Calculated properties

formula  symmetry  system  method  calculated bandgap energy [eV]
Ga2AlAs3  Imm2  +3% uniaxial strain along [010]  B3LYP  1.79
SnPt2S6  No. 164  ε_biax = +2% in the (0001) plane, all other strains zero  GLLB-SC  0.62
P-AuBr  -  -1% [100] uniaxial strain  PBE+D3(BJ)  1.51
ordered AlP0.5As0.5  No. 216  with the lattice vectors of Ga2PAs  r²SCAN  1.74